DFT results

Cl$_6$Cs$_2$IrK (Fm$\bar{3}$m) / r2SCAN+rVV10 / nearest-neighbour bond length d(Ir–Cl): 2.35 Å / nearest-neighbour bond length d(K–Cl): 2.92 Å / nearest-neighbour bond length d(Cs–Cl): 3.73 Å
C$_8$H$_{16}$Cl$_2$CuHg$_2$N$_8$ (P$\bar{1}$) / r2SCAN+rVV10 / B/G: 2.76 / longitudinal sound velocity: 2.71 km/s / shear sound velocity: 1.34 km/s / average speed of sound: 1.50 km/s / Debye temperature (Θ$_D$): 197 K / κ$_L$,min: 0.58 W/mK
K3PrY2Te6 (C2/m) / DFT-HSE06 (remark: 4f levels left out) / computed E$_{gap}$: 1.93 eV
Ga$_4$Ge$_2$Sc$_3$ (P$\bar{6}$2m) / DFT-r2SCAN / Sc-site V$_{zz}$: 0.40 ×10²¹ V/m² / η$_Q$(Sc): 0.18 / Sc quadrupolar coupling constant C$_Q$ (absolute value): 2.14 MHz / highest ν$_{NQR}$(Sc): 0.457 MHz / Ge-site V$_{zz}$: -8.72 ×10²¹ V/m² / η$_Q$(Ge): 0.00